Calculated properties

Task: estimate the PBE0-D3(BJ) on r2SCAN+rVV10 geometries result for one H2O molecule in a-Ta2O5 (lowest-energy site in one cell, centered 2.19 Å from the nearest atom of the pristine glass, shortest contact H–O 2.04 Å) (remark: not checked against measurements; a learned potential made the glass; for the intact gas, which may also react with the glass).
Answer: E_sol (vs. free gas, < 0 if bound) -0.66 eV

Q: What does DFT-r2SCAN give for an extra Ga atom in FSG dielectric (SiOF) (7% F) (charge state 0, ground-state site in each structural model, averaged over models) (remark: not checked against measurements; the glass is a bond-switching model)?
A: The heat of solution relative to bulk Ga is 2.59 eV and the insertion energy relative to an isolated Ga atom is -0.25 eV.

Q: What does DFT-r2SCAN give for Mo_i in tungsten monocarbide [P-6m2] (remark: not checked against measurements)?
A: The heat of solution of Mo from bulk molybdenum is 11.41 eV.

Task: estimate the DFT-r2SCAN result for Ni on C's site in TiC [Fm-3m] (rich limits set by the pure elements or spontaneous vacancies, ignoring other compounds) (remark: not checked against measurements).
Answer: defect formation energy of dissolved Ni, Ti-rich chemical potentials, bulk Ni reference 2.91 eV and defect formation energy of dissolved Ni, C-rich chemical potentials, bulk Ni reference 3.71 eV

Q: What does PBEsol on rescaled r2SCAN geometries give for H trapped at a vacancy of Ta in tantalum mononitride [P-6m2] (H neighboring 2 Ta and 4 N, vacancy creation included, reference states: H2(g) for added H, elemental tantalum for removed Ta) (remark: not checked against measurements)?
A: The solution energy E_sol excluding zero-point energy is 3.29 eV and the energy of dissolution (r2SCAN ZPVE included) is 3.43 eV.

Q: What does RPBE on rescaled r2SCAN geometries give for Br_i in copper dialuminide [I4/mcm] (preferred site, Br with 4 Al and 4 Cu as neighbors, host Al displaced from regular lattice positions, HBr as Br source and H2 as by-product) (remark: not checked against measurements; the small cell strains the interstitial, raising its energy)?
A: The solution energy E_sol excluding zero-point energy is 2.94 eV and the energy of dissolution (r2SCAN ZPVE included) is 2.95 eV.

Q: What does DD-PBE0 on r2SCAN geometries give for an interstitial Co atom in borosilicate glass with a B:Si ratio of 4:15 (q = -1, midgap Fermi level, mean over the most stable site in each supercell) (remark: not checked against measurements; the glass is a bond-switching model)?
A: The insertion energy relative to an isolated Co atom is 2.73 eV.

Q: What does DFT-r2SCAN give for an extra Ge atom in amorphous Al2O3 (charge +3, Fermi level at mid-gap, mean over cells' lowest sites) (remark: not checked against measurements; a learned potential made the glass)?
A: The heat of solution relative to bulk Ge is 3.41 eV and the insertion energy relative to an isolated Ge atom is -0.47 eV.

Q: What does RPBE on rescaled r2SCAN geometries give for B trapped at a vacancy of Al in rhodium aluminide [Pm-3m] (B coordinated by 4 Rh and 1 Al, vacancy formation energy included, B from B2H6 releasing H2, removed Al referenced to elemental Al) (remark: not checked against measurements)?
A: The solution energy E_sol excluding zero-point energy is 3.10 eV and the energy of dissolution (r2SCAN ZPVE included) is 2.74 eV.

Q: What does PBEsol on rescaled r2SCAN geometries give for O trapped at a vacancy of Al in Ti2AlC [P63/mmc] (O coordinated by 3 Ti, vacancy formation energy included, O referenced to O2 gas and removed Al to elemental Al) (remark: not checked against measurements)?
A: The solution energy E_sol excluding zero-point energy is -1.38 eV and the energy of dissolution (r2SCAN ZPVE included) is -1.35 eV.

Q: What does r2SCAN+rVV10 give for one triplet O2 molecule in amorphous SiO2 of low density (at one cell's lowest site, centred 3.14 Å from the nearest atom of the undisturbed glass, closest contact O to O 3.15 Å) (remark: not checked against measurements; the glass is a bond-switching model; the search can miss sites where the gas takes an electron or reacts)?
A: The E_sol (vs. free gas, < 0 if bound) is -0.25 eV and the solution-energy zero-point correction ΔE_ZPE is 0.02 eV.

Q: What does rev-vdW-DF2 on r2SCAN+rVV10 geometries give for one Xe atom in amorphous silicon oxyfluoride (SiOF) whose F atomic fraction is 7% (represented by Si36F8O68) (lowest-energy site in one cell, centered 3.3 Å from the nearest atom of the pristine glass, shortest contact Xe–F 3.36 Å) (remark: not checked against measurements; the glass is a bond-switching model)?
A: The E_sol (vs. free gas, < 0 if bound) is -0.28 eV.

Q: What does PBE0-D3(BJ) on r2SCAN+rVV10 geometries give for one H2 molecule in Si40O70 model of amorphous SiOₓ with x = 1.75 (lowest-energy site in one cell, centered 3.04 Å from the nearest atom of the pristine glass, shortest contact H–O 2.78 Å) (remark: not checked against measurements; the glass is a bond-switching model)?
A: The E_sol (vs. free gas, < 0 if bound) is -0.15 eV.

Task: estimate the HSE06 on r2SCAN geometries result for an interstitial Zn atom in low-density a-SiO2 (q = +2, midgap Fermi level, mean over the most stable site in each supercell) (remark: not checked against measurements; the glass is a bond-switching model).
Answer: insertion energy relative to an isolated Zn atom 1.43 eV

Q: What does RPBE on r2SCAN geometries give for Co_B in titanium diboride [P6/mmm] (rich limits from the elemental reference phases or the onset of spontaneous vacancy formation, neglecting secondary compound phases) (remark: not checked against measurements; may not be converged with the cell's size)?
A: The defect formation energy of dissolved Co, Ti-rich chemical potentials, bulk Co reference is 2.12 eV and the defect formation energy of dissolved Co, B-rich chemical potentials, bulk Co reference is 3.68 eV.

Q: What does RPBE on r2SCAN geometries give for Hf_Cu in copper [Fm-3m] (remark: not checked against measurements)?
A: The heat of solution of Hf from bulk hafnium is 0.27 eV.